First-principles data

When MgCu$_2$WN$_4$ (I-42m) (-3% uniaxial deformation along [100]) is calculated with BLYP, the average DOS within approximately ±0.2 eV of the Fermi level is 0.633 states/eV per atom.

When Ti$_2$Rh$_4$Ni$_2$B (I4/mmm) (-1% uniaxial deformation along [110]) is calculated with HSE06 hybrid DFT, the average DOS within approximately ±0.2 eV of the Fermi level is 0.463 states/eV per atom, the ΔE vs. the undeformed cell is 0.741 meV/atom and the uniaxial stress σ (positive in tension) is -2.112 GPa.

We ran r2SCAN meta-GGA on Ti2MnIn (P4/mmm) and found that its average DOS within approximately ±0.2 eV of the Fermi level is 0.417 states/eV per atom and its avg. Fermi velocity v$_F$ is 2.586 10⁵ m/s.

We ran r²SCAN+rVV10 on Mo2SnS6 (P-3m1) (on the lattice of Zr2SnS6) and found that its average DOS within approximately ±0.2 eV of the Fermi level is 0.628 states/eV per atom.